Computed values

Cu2HgGeSe2S2 (C2), (100) surface, ending in half a plane of Cu over Se; r2SCAN; Δz of surface Cu (positive away from the slab center): -1.10 Å
Ba1 La2 N6 Ta2 (I4/mmm), (101) surface, TaN-terminated, with N beneath; r2SCAN; Δz of surface Ta (positive away from the slab center): -0.15 Å; Δz of surface N (positive away from the slab center): 0.16 Å
AgPF6 (Fm-3m), (110) surface, ending in 2 F over AgPF2; r2SCAN; Δz of surface F (positive away from the slab center): -0.03 Å
C7 Y4 (P2_1/c), (10-2) surface, C-terminated, with YC, C and Y beneath; r2SCAN; Δz of surface C (positive away from the slab center): -0.04 Å
AlB2-type ZrB2, (10-11) surface, B-terminated, with Zr beneath; r2SCAN; Δz of surface B (positive away from the slab center): -0.14 Å
Sc4IrZnGa2 (R-3m), (11-20) surface, ending in Sc4IrZnGa2 over Sc4IrZnGa2; r2SCAN; Δz of surface Sc (positive away from the slab center): 0.07 Å; Δz of surface Ga (positive away from the slab center): 0.38 Å; Δz of surface Zn (positive away from the slab center): -0.06 Å; Δz of surface Ir (positive away from the slab center): -0.43 Å
LaPdAl4 (Cmcm), (001) surface, ending in half a plane of Al over Al and LaPdAl; r2SCAN; Δz of surface Al (positive away from the slab center): -0.47 Å
B2 Co2 La1 (I4/mmm), (101) surface, B-terminated, with Co beneath; r2SCAN; Δz of surface B (positive away from the slab center): -0.13 Å
Cr1 Se6 Ta2 (C2/m), (10-1) surface, terminated by half a plane of Se, with Se, Ta, half a plane of Se and Cr beneath; r²SCAN+rVV10; Δz of surface Se (positive away from the slab center): -0.48 Å
Cr1 O6 Te1 Y1 (P-31c), (0001) surface, terminated by half a plane of Y, with 3 O beneath; r²SCAN+U; Δz of surface Y (positive away from the slab center): -1.31 Å
MgIr3Si7 (R-3c), (10-11) surface, ending in half a plane of IrSi over Si, Si, IrSi and Mg; r2SCAN; Δz of surface Ir (positive away from the slab center): -0.45 Å; Δz of surface Si (positive away from the slab center): -0.03 Å
As2 Ba1 Pd1 (Cmcm), (110) surface, Ba-terminated, with As beneath; r2SCAN; Δz of surface Ba (positive away from the slab center): -0.17 Å
Ba3 Mn2 O9 Pt1 (R-3m), (10-11) surface, terminated by half a plane of BaO, with Ba beneath; r²SCAN+U; Δz of surface O (positive away from the slab center): -0.23 Å; Δz of surface Ba (positive away from the slab center): -0.24 Å
Ir1 O4 Sr1 (C2/c), (111) surface, O-terminated, with O and O beneath; r2SCAN; Δz of surface O (positive away from the slab center): -0.12 Å
Y2ScN3 (Immm), (010) surface, ending in Y2ScN3 over Y2ScN3; r2SCAN; Δz of surface Sc (positive away from the slab center): -0.17 Å; Δz of surface N (positive away from the slab center): -0.10 Å; Δz of surface Y (positive away from the slab center): -0.02 Å
Pd1 Se2 Tl2 (Pbam), (110) surface, Tl-terminated, with Se beneath; r²SCAN+rVV10; Δz of surface Tl (positive away from the slab center): -0.24 Å